Computed values

Task: estimate the r²SCAN+rVV10 with HSE06 band edges result for P63/mmc SrAgP(0001) on P63/mmc Al5C3N(0001).
Answer: hole barrier from SrAgP into Al5C3N 2.42 eV and electron barrier from Al5C3N into SrAgP 1.06 eV

When Ti on InP is measured, the Schottky barrier for electrons is 0.53 eV ((100) face, 300 K, n-type, chemically etched surface, Au/Ti contact, C-V) and the Schottky barrier for holes is 0.74 eV (p-type).
Q: What does r²SCAN with HSE06 band edges give for Ti/InP(100) (remark: this method failed a lab check: a barrier's change between two contacts on one III–V crystal; this method failed a lab check: a barrier's change between two nitrides or other such compounds on Si or Ge)?
A: The electron barrier height is 0.163 eV and the hole barrier height is 1.17 eV.